At the rSCAN level, a neutral Ca-on-Y antisite in Na3CaYSe4 (P-43m) (36-atom cell, from the pure elements) (remark: doubtful: it includes the strain energy of another functional's geometry) shows a defect formation energy of 1.9 eV. According to PET-OMat-S (machine-learned potential), a neutral N interstitial in HfTiN2 (P4/mmm) (32-atom cell, from the pure elements) has a defect formation energy of 2.5 eV. At the SevenNet-0 (machine-learned potential) level, a neutral oxygen vacancy defect (4-fold site) in tetragonal Zr$_{2}$TiHfO$_{8}$ (P$\bar{4}$2m) (24-atom cell, from the pure elements) shows a defect formation energy of 5.7 eV. According to r2SCAN, a neutral boron interstitial defect in trigonal Mo$_{3}$VN$_{4}$ (P$\bar{3}$m1) (32-atom cell, from the pure elements) has a defect formation energy of 4.4 eV. According to PET-OMat-S (machine-learned potential), a neutral Mo vacancy in TaMoN2 (P-3m1) (36-atom cell, from the pure elements) has a defect formation energy of 1.3 eV. According to SCAN, a neutral molybdenum-on-tungsten antisite defect (next to 10 Si) in orthorhombic MoW$_{3}$GeSi$_{7}$ (Amm2) (24-atom cell, from the pure elements) (remark: doubtful: it includes the strain energy of another functional's geometry) has a defect formation energy of -0.6 eV. At the PBEsol level, a neutral silicon self-interstitial in FeB-type hafnium monosilicide (32-atom cell, Hf-rich) shows a defect formation energy of 6.1 eV. According to PBE, a neutral hydrogen interstitial defect in trigonal ZnCdSSe (P3m1) (36-atom cell, from the pure elements) has a defect formation energy of 1.8 eV. According to PET-OMat-S+D3(BJ) (machine-learned potential), a neutral Te interstitial in In2Ga2Se3Te (P3m1) (32-atom cell, from the pure elements) has a defect formation energy of 1.9 eV. At the SevenNet-0 (machine-learned potential) level, a neutral F interstitial in rock-salt ScN (Fm-3m) (32-atom cell, N-rich) shows a defect formation energy of -0.4 eV. At the PBE+D3(BJ) level, a neutral In interstitial in In2AlAs3 (I-4m2) (30-atom cell, from the pure elements) (remark: doubtful: it includes the strain energy of another functional's geometry) shows a defect formation energy of 2.5 eV. According to r2SCAN, a neutral aluminum vacancy defect (site 5 of 6) in monoclinic Al$_{6}$GaP$_{7}$ (Cm) (42-atom cell, from the pure elements) has a defect formation energy of 5.4 eV. According to RPBE, a neutral carbon self-interstitial in trigonal TaSiC$_{2}$ (P3m1) (36-atom cell, from the pure elements) (remark: doubtful: it includes the strain energy of another functional's geometry) has a defect formation energy of 2.1 eV. According to r2SCAN, a neutral carbon vacancy defect in rhombohedral CdZnC$_{2}$O$_{6}$ (R$\bar{3}$) (40-atom cell, from the pure elements) (remark: doubtful) has a defect formation energy of 10.0 eV. At the r2SCAN level, a neutral tin-on-germanium antisite defect (site 1 of 7) in trigonal Sn$_{4}$Ge$_{7}$Si (P3m1) (36-atom cell, from the pure elements) (remark: doubtful: it includes the strain energy of another functional's geometry) shows a defect formation energy of 0.5 eV. At the LDA level, a neutral O vacancy in IrO2 (P42/mnm) (24-atom cell, Ir-rich) (remark: doubtful: it includes the strain energy of another functional's geometry) shows a defect formation energy of 2.8 eV. According to PET-OMat-S (machine-learned potential), a neutral phosphorus-on-aluminum antisite defect (next to 4 As) in orthorhombic ordered AlP$_{0.25}$As$_{0.75}$ (Pmm2) (32-atom cell, from the pure elements) has a defect formation energy of 2.6 eV. According to PBEsol, a neutral hafnium vacancy defect in a sheet of HfSTe (36-atom cell, from the pure elements) (remark: doubtful) has a defect formation energy of 4.4 eV. According to PBEsol+D3, a neutral boron vacancy defect (site 5 of 5) in monoclinic AlB$_{5}$N$_{3}$P$_{3}$ (Cm) (36-atom cell, from the pure elements) (remark: doubtful: it includes the strain energy of another functional's geometry) has a defect formation energy of 1.5 eV. At the PBEsol level, a neutral oxygen vacancy defect in MgO (magnesium oxide) (32-atom cell, O-rich) shows a defect formation energy of 6.9 eV. At the LDA level, a neutral Te vacancy (site 3 of 4) in Cd5SeTe4 (Cm) (30-atom cell, from the pure elements) (remark: doubtful: it includes the strain energy of another functional's geometry) shows a defect formation energy of 3.4 eV. According to PET-OMat-S (machine-learned potential), a neutral lithium interstitial defect in monoclinic ordered Ge$_{0.125}$Si$_{0.875}$ (C2/m) (32-atom cell, Si-rich) has a defect formation energy of 0.2 eV. According to r2SCAN, a neutral cadmium vacancy defect in trigonal ordered Cd$_{0.5}$Hg$_{0.5}$Te (P3m1) (36-atom cell, from the pure elements) has a defect formation energy of 2.5 eV. According to LDA, a neutral aluminum-on-phosphorus antisite defect (site 1 of 4) in monoclinic AlIn$_{4}$AsP$_{4}$ (Cm) (30-atom cell, from the pure elements) (remark: doubtful: it includes the strain energy of another functional's geometry) has a defect formation energy of 2.9 eV. According to PET-OMat-S (machine-learned potential), a neutral Ga interstitial in InGa3N4 (P63mc) (48-atom cell, from the pure elements) has a defect formation energy of 5.6 eV. According to r2SCAN, a neutral silicon vacancy defect in orthorhombic TiSi$_{2}$O$_{6}$ (C222) (36-atom cell, from the pure elements) has a defect formation energy of 14.3 eV. According to PET-OMat-S (machine-learned potential), a neutral iridium vacancy defect in tetragonal CuIr (P4/mmm) (32-atom cell, Cu-rich) has a defect formation energy of 0.8 eV. According to PBE, a neutral osmium vacancy defect in A15 OsNb$_{3}$ (32-atom cell, Nb-rich) has a defect formation energy of 3.3 eV. At the MACE-MPA-0 (machine-learned potential) level, a neutral tin-on-germanium antisite defect (site 1 of 2) in orthorhombic ordered Sn$_{0.25}$Ge$_{0.75}$O$_{2}$ (Cmmm) (24-atom cell, from the pure elements) shows a defect formation energy of 0.2 eV. At the PBEsol level, a neutral nickel vacancy defect in hexagonal NiMnP (P$\bar{6}$2m) (27-atom cell, from the pure elements) shows a defect formation energy of 1.2 eV. According to PBEsol, a neutral niobium vacancy defect in rhombohedral NbTiCN (R3m) (28-atom cell, from the pure elements) has a defect formation energy of 3.8 eV. At the LAK level, a neutral aluminum vacancy defect (site 2 of 6) in orthorhombic Al$_{12}$MoWTa$_{2}$ (Pmmm) (32-atom cell, from the pure elements) (remark: doubtful: it includes the strain energy of another functional's geometry) shows a defect formation energy of 0.8 eV.